Simulation summary

| crystal | system | theory | remark | E_CBM(a-InGa3Zn2O8) − ε(-1/-2) [eV] | thermodynamic transition level ε(-1/-2) relative to the valence band maximum of amorphous HfO2 [eV] | E_CBM(a-HfO2) − ε(-1/-2) [eV] |
|---|---|---|---|---|---|---|
| O interstitial near the amorphous HfO2/amorphous InGa3Zn2O8 interface | d = 3.4 Å from interface 2 into a-HfO2, first shell: 2 Hf / 1 O (charge +2), 3 Hf (charge -2) | HSE06 | one site in one model; a metastable level; the defect moves or rebonds away from this site; its depth differs with its charge; this method missed its lab check | 1.62 | 1.15 | 4.40 |